Simulation summary

Compound & Symmetry & System & Theory & Remark & Result \\
\hline
C$_{14}$H$_{16}$Cl$_2$N$_2$O$_6$ & No. 2 & under 8 GPa pressure & HSE06+D3(BJ) & doubtful & harmonic mean of the directional hole effective masses 3.974 m0 \\
Ruddlesden-Popper ZrBa$_2$O$_4$ & No. 139 & [001], [100] shear strain component = +3% & DFT-LDA & doubtful & harmonic mean of the directional hole effective masses 1.460 m0 \\
Bi$_2$O$_3$ & No. 114 & ε$_{biax}$ = -1% in the (001) plane & DFT (PBEsol) & - & harmonic mean of the directional hole effective masses 4.368 m0; strain energy 1.073 meV/atom; average in-plane stress (σ$_{xx}$ + σ$_{yy}$)/2 (tensile > 0) -0.676 GPa \\
SnAuAgO$_2$ & No. 15 & - & WC & doubtful & harmonic mean of the directional hole effective masses 0.458 m0 \\
PbB2O4 & Cccm & - & vdW-DF-cx & - & harmonic mean of the directional hole effective masses 1.581 m0 \\
FeInI$_3$ & No. 12 & - & r2SCAN+rVV10 & doubtful & harmonic mean of the directional hole effective masses 2.749 m0 \\
VAg$_2$PO$_6$ & No. 12 & - & MS2 & - & harmonic mean of the directional hole effective masses 3.412 m0 \\
C$_2$H$_7$N$_3$O$_2$ & No. 2 & under 1 GPa pressure & r2SCAN+rVV10 & doubtful & harmonic mean of the directional hole effective masses 3.093 m0 \\
K2AgAuTe2 & C2/m & - & EV93 & - & harmonic mean of the directional hole effective masses 0.778 m0 \\
InLiC & No. 194 & - & LDA (VWN) & - & harmonic mean of the directional hole effective masses 0.110 m0 \\
ZnAl4As4S & R3m & -3.6% biaxial strain in the (0001) plane & DFT (PBEsol) & - & harmonic mean of the directional hole effective masses 0.307 m0; strain energy 29.54 meV/atom; average in-plane stress (σ$_{xx}$ + σ$_{yy}$)/2 (tensile > 0) -6.203 GPa \\
TlAuCl$_4$ & No. 12 & in the AuTlBr$_4$ lattice & mTASK & doubtful & harmonic mean of the directional hole effective masses 3.579 m0 \\
TiZrS$_6$ & No. 2 & - & BEEF-vdW & - & harmonic mean of the directional hole effective masses 0.758 m0 \\
MnCuO$_2$ & No. 2 & ε$_{biax}$ = -1% in the (001) plane & DFT (PBEsol) & doubtful & harmonic mean of the directional hole effective masses 2.172 m0 \\
C$_3$Cl$_6$ & No. 2 & - & SOGGA & doubtful & harmonic mean of the directional hole effective masses 3.991 m0 \\
TlLiNaPO$_4$ & No. 82 & - & r2SCAN+D3(BJ) & doubtful & harmonic mean of the directional hole effective masses 0.912 m0 \\
InAl2BN4 & Cm & - & DFT (PBEsol) & - & harmonic mean of the directional hole effective masses 0.770 m0 \\
AsNS2Cl6 & Immm & - & HSE06+D3 & doubtful & harmonic mean of the directional hole effective masses 1.621 m0 \\
Mg6SSeTe4 & P3m1 & - & DFT (PBEsol) & - & harmonic mean of the directional hole effective masses 0.551 m0 \\
Ga2Al4P3As3 & Cm & - & N12 & - & harmonic mean of the directional hole effective masses 0.247 m0 \\
monoclinic benzene (C$_6$H$_6$) & No. 14 & ε$_{biax}$ = -1.5% in the (001) plane & mTASK & doubtful & harmonic mean of the directional hole effective masses 3.045 m0 \\
CH$_3$Cl & No. 14 & - & TASK & doubtful: the cells may differ in a second way, such as a distortion that only some of them made, so their differences needn't come from the stated change & harmonic mean of the directional hole effective masses 3.048 m0 \\
Rb2MgHgF6 & Fm-3m & - & DFT-LDA & doubtful & harmonic mean of the directional hole effective masses 3.869 m0 \\
Zn$_2$LuSbO$_6$ & No. 146 & - & DFT (PBEsol) & - & harmonic mean of the directional hole effective masses 2.461 m0; Voigt–Reuss–Hill shear modulus 69.48 GPa; aggregate Young's modulus Y (VRH) 182.8 GPa; elastic stiffness c11 284.3 GPa; elastic stiffness c12 139.1 GPa \\
NbTa$_3$O$_6$ & No. 2 & uniaxial [100] strain of +1.2% & DFT (PBEsol) & - & harmonic mean of the directional hole effective masses 2.620 m0; strain energy 1.357 meV/atom; axial stress under uniaxial loading (tensile positive) 2.889 GPa \\
SrBaCl$_4$ & No. 123 & +2.4% biaxial (110) strain at constant perpendicular cell length & r2SCAN meta-GGA & - & harmonic mean of the directional hole effective masses 1.190 m0; strain energy 8.108 meV/atom; average in-plane stress (σ$_{xx}$ + σ$_{yy}$)/2 (tensile > 0) 1.822 GPa \\
ZrTi3O8 & Pm & - & r2SCAN+rVV10 & - & harmonic mean of the directional hole effective masses 1.515 m0 \\
Sc2CuAgO4 & C2/m & at 1.5 GPa & DFT (PBEsol) & - & harmonic mean of the directional hole effective masses 1.265 m0 \\
PbReF6 & R-3 & - & HLE17 & doubtful & harmonic mean of the directional hole effective masses 3.222 m0 \\
AlIn$_4$P$_4$Sb & No. 44 & - & WC & doubtful: the gap is so narrow that the bands may be inverted & harmonic mean of the directional hole effective masses 0.095 m0 \\
C$_{46}$H$_{26}$Br$_6$N$_8$O$_{12}$ & No. 2 & under 2 GPa pressure & rVV10 & doubtful & harmonic mean of the directional hole effective masses 3.491 m0 \\
OF$_2$ & No. 62 & under 6 GPa pressure & DFT-LDA & - & harmonic mean of the directional hole effective masses 3.235 m0 \\